{"compound": "C on O's site with added F near the interface of amorphous SiO2 on amorphous InGaZnO4", "system": "1.7 Å into the amorphous InGaZnO4 from interface 1", "method": "DFT-HSE06", "remark": "one site in one model; a metastable level; the passivant doesn't stay bonded at the defect; includes a wider rearrangement of the stack; an unsure charge correction; this method missed its lab check", "E(+4/+3) − EV, with EV of amorphous InGaZnO4 [eV]": 1.18}
{"compound": "near-interfacial O_i defect in an a-Al2O3/a-InGaZnO4 stack", "system": "1.5 Å into the amorphous InGaZnO4 from interface 2, bonded to 1 In + 2 O at charge +2, bonded to 1 Al + 1 Ga + 1 In + 1 Zn at charge -2", "method": "DFT-HSE06", "remark": "one site in one model; includes a wider rearrangement of the stack; not converged with the cell's size; its depth differs with its charge; this method missed its lab check", "E(+1/-2) − EV, with EV of amorphous InGaZnO4 [eV]": 1.57, "energy from the +1/-2 transition level up to the amorphous InGaZnO4 CBM [eV]": 1.06, "E(+1/-2) − EV, with EV of amorphous Al2O3 [eV]": 1.45, "energy from the +1/-2 transition level up to the amorphous Al2O3 CBM [eV]": 3.99}
{"compound": "carbon substituting for oxygen near the interface of amorphous HfO2 on amorphous InGaZnO4", "system": "depth in a-InGaZnO4 = 6.7 Å, relative to interface 1", "method": "DFT-r2SCAN", "remark": "one site in one model; a metastable level in HSE06; the glass itself may hold the carrier; a nearby site is lower; a lower state of another sort isn't counted; includes a wider rearrangement of the stack; the same calculation in HSE06 missed its lab check", "E(+3/+2) − EV, with EV of amorphous InGaZnO4 [eV]": 0.48}